DFT results

r2SCAN meta-GGA gives a (101̄0)-oriented Sr₆RhSb₂ surface in P6̄2m (thickness t = 22.5 Å) a work function of 2.39 eV.

TASK predicts that a sheet of CaBiBS4 in C2/m (2 layers) has an ionization potential of 6.29 eV.